DFT results

formula, symmetry, case, theory, result, experiment
ZrGa2-type TiAl2, -, sheared by +6.75% between the [100] and [001] axes, MACE-MPA-0 (machine-learned potential), E_strain 25.69 meV per atom; shear stress component 7.771 GPa, -
Na2LiZr3Rh3Sn3, Imm2, -, MACE-MPA-0 (machine-learned potential), "G_Hill 55.79 GPa; VRH-averaged elastic modulus E 143.9 GPa; highest Γ-point phonon frequency of the simulation cell 431.4 1/cm; mixing enthalpy with respect to F-43m LiZrRhSn and F-43m NaZrRhSn 3.585 meV per atom; VRH Poisson's ratio 0.290; speed of sound (longitudinal, polycrystalline) 4.939 km s⁻¹", -
rock-salt cadmium sulfide, Fm-3m, +3% uniaxial deformation along [001], DD-RSH-CAM, calculated electronic band gap 1.40 eV, "unstrained CdS (greenockite, P63mc): band gap 2.4 eV"
NaBiO2, C2/c, -, MS-B86bl, "calculated direct gap E_g,dir 1.036 eV", -
In5AlN5As, P3m1, -, PBEsol, density of states within about 0.4 eV of the Fermi energy 0.141 states/eV per atom; G_Hill 33.62 GPa; VRH-averaged elastic modulus E 91.96 GPa; elastic modulus C11 177.2 GPa; elastic modulus C12 84.43 GPa; elastic modulus C13 76.58 GPa, -
LaSc3, P-6m2, -, vdW-DF2, density of states within about 0.2 eV of the Fermi energy 1.899 states/eV per atom; average electron speed at the Fermi level 1.764 10⁵ m/s, -
SrZn2SnSi, I4mm, on the lattice of SrZn2GaSi, r2SCAN, calculated electronic band gap 0.00 eV, -
CdHgZn2Se4, P-42m, -, PBEsol, "calculated direct gap E_g,dir 0.293 eV", -